* ordered Sn₀.₅Ge₀.₅O₂ (001) (space group Pmmm, no. 47), 9.8 Å slab: optB86b-vdW (remark: doubtful: it includes the strain energy of another functional's geometry) γ_surf 1.36 J/m²
* Nb₆Mo₅Mn (001) (space group Immm, no. 71), 20.2 Å slab: PBEsol work function φ 4.58 eV
* CaHfV₂O₈ (100) (space group I-4m2, no. 119), 7.0 Å slab: PBEsol E_vac − E_CBM 4.69 eV
* CoNi3 (space group Imm2): HSE06 (remark: doubtful: it includes the strain energy of another functional's geometry) formation energy per atom 0.00 eV/atom
* CdHg₆SeTe₆ (space group Imm2, no. 44), neutral point defect Se_Hg (site 3 of 3), 28-site supercell, all Δμ = 0 relative to the elemental phases: r2SCAN+D4 formation energy 1.40 eV
* LaPtAuSi₂ (100) (space group P4/nmm, no. 129), 6.5 Å slab: HISS+SOC (remark: doubtful: it includes the strain energy of another functional's geometry) γ_surf 1.51 J/m²
* Hf2Ti4NbN7 (space group I4mm): r2SCAN+SOC average DOS within approximately ±0.4 eV of the Fermi level 0.401 states/eV per atom
* Pb₄Sn₃S₇ (space group Cm, no. 8), neutral point defect V_Pb (site 3 of 4), periodic cell with 42 atoms: LDA calculated largest gap near E_F 0.223 eV, calculated energy gap between occupied and unoccupied states 0.223 eV
* RbK2SbBr6 (space group R3), Te substituting for Br (site 2 of 2), 1 in 18: HISS calculated energy gap between occupied and unoccupied states 1.794 eV, net spin magnetisation per cell 1 μ_B, maximum site-projected spin moment 0.547 μ_B
* Ga₃NPAs (space group P3m1, no. 156), neutral point defect V_P (site 1 of 2), periodic cell with 48 atoms: PBEsol (remark: doubtful) net spin magnetisation per cell 0.333 μ_B, maximum site-projected spin moment 0.031 μ_B
* Nb₂MoWSe₈ (space group Pm, no. 6): vdW-DF2 average DOS within approximately ±0.4 eV of the Fermi level 0.420 states/eV per atom
* RaAgSF (space group P4/nmm), (100) surface, 8.6 Å film: TASK E_vac − E_CBM 1.11 eV